Calculated properties

## TiN(111) fully covered by NH groups sitting where the next N atoms would be, aniline adsorbed, in-plane cell area 0.93 nm²
rev-vdW-DF2//r2SCAN+rVV10 results
remark: not checked against measurements
ΔE_ads for the molecularly adsorbed state (negative = stable): -0.50 eV

## OH-terminated monoclinic HfO2(-111) (2.3 terminal and 2.3 bridging OH nm⁻²), (dimethylamino)trimethylsilane adsorbed, in-plane cell area 1.31 nm²
rev-vdW-DF2//r2SCAN+rVV10 results
remark: not checked against measurements
ΔE_ads for the molecularly adsorbed state (negative = stable): -0.98 eV

## amorphous SiO2 with 4.1×10¹⁴ OH/cm², bis(tert-butylimido)bis(dimethylamido)molybdenum adsorbed on a full inhibitor layer of bis(dimethylamino)dimethylsilane (bound by SiMe2(NMe2)2 + H* → SiC4H12N* + C2H7N; 2.1 per nm²), less one molecule per cell,, in-plane cell area 1.45 nm²
r2SCAN+rVV10 results
remark: not checked against measurements; one patch of a glass that a learned potential made; the reference layer relaxed to a lower form; the slab has a lower form
ΔE_ads for the molecularly adsorbed state (negative = stable): -0.89 eV

## pristine Ru(0001), HfI4 adsorbed on a full inhibitor layer of (dimethylamino)trimethylsilane (bound by SiMe3(NMe2) → SiC5H14N* + ½ H2; 1.9 per nm²), in-plane cell area 1.57 nm²
rev-vdW-DF2//r2SCAN+rVV10 results
remark: not checked against measurements
ΔE_ads for the molecularly adsorbed state (negative = stable): -0.38 eV

## hydroxylated monoclinic ZrO2(-111), with 4.5 bridging OH per nm², bis(ethylcyclopentadienyl)ruthenium adsorbed on a full inhibitor layer of (dimethylamino)trimethylsilane (bound by SiMe3(NMe2) + H* → SiC3H9* + C2H7N; 3.0 per nm²), less one molecule per cell,, 1.33 nm² cell
r2SCAN+rVV10 results
remark: not checked against measurements
ΔE_ads for the molecularly adsorbed state (negative = stable): -1.05 eV

## amorphous TiO2 with 4.1×10¹⁴ OH/cm², (benzene)(1,3-cyclohexadiene)ruthenium adsorbed, in-plane cell area 1.46 nm²
HSE06-D3(BJ)//r2SCAN+rVV10 results
remark: not checked against measurements; one patch of a glass that a learned potential made
ΔE_ads for the molecularly adsorbed state (negative = stable): -1.31 eV

## amorphous Al2O3 with 7.2×10¹⁴ OH/cm², tris(dimethylamino)(methyl)silane adsorbed, in-plane cell area 1.11 nm²
ωB97M-V//r2SCAN+rVV10 results
remark: not checked against measurements; one patch of a glass that a learned potential made; the slab has a lower form
ΔE_ads for the molecularly adsorbed state (negative = stable): -1.31 eV

## pristine W(110), tetrakis(dimethylamido)hafnium adsorbed on a full inhibitor layer of butanal (bound by butanal → C4H7O* + ½ H2; 4.0 per nm²), less one molecule per cell,, in-plane cell area 1.48 nm²
optB88-vdW//r2SCAN+rVV10 results
remark: not checked against measurements
ΔE_ads for the molecularly adsorbed state (negative = stable): -1.30 eV

## pristine Cu(111), RuO4 adsorbed on a full inhibitor layer of methanesulfonic acid (bound by MeSO3H → CH3SO3* + ½ H2; 5.4 per nm²), less one molecule per cell,, in-plane cell area 1.48 nm²
rev-vdW-DF2//r2SCAN+rVV10 results
remark: not checked against measurements; the inhibitors move aside, over an unknown barrier; the reference layer relaxed to a lower form
ΔE_ads for the molecularly adsorbed state (negative = stable): -1.23 eV

## amorphous Si3N4, surface groups: 4.3 NH2/nm² + 4.3 NH/nm², tetrakis(dimethylamido)molybdenum adsorbed on a full inhibitor layer of acetic acid (bound by AcOH + NH2* → C2H3O2* + NH3; 4.3 per nm²), less one molecule per cell,, in-plane cell area 1.16 nm²
r2SCAN+rVV10 results
remark: not checked against measurements; one patch of a glass that a learned potential made; the slab has a lower form
ΔE_ads for the molecularly adsorbed state (negative = stable): -0.81 eV

## Ge(100)-(2×1):H with one H per dimer atom, SiH3Cl adsorbed, in-plane cell area 1.28 nm²
optB88-vdW//r2SCAN+rVV10 results
remark: not checked against measurements
ΔE_ads for the molecularly adsorbed state (negative = stable): -0.33 eV

## native copper oxide modeled as Cu2O(100) with 5.6 bridging OH nm⁻², bis(ethylcyclopentadienyl)ruthenium adsorbed on a full inhibitor layer of ethanol (bound by EtOH + OH* → C2H5O* + H2O; 5.6 per nm²), less one molecule per cell,, in-plane cell area 1.43 nm²
optB88-vdW//r2SCAN+rVV10 results
remark: not checked against measurements
ΔE_ads for the molecularly adsorbed state (negative = stable): -0.90 eV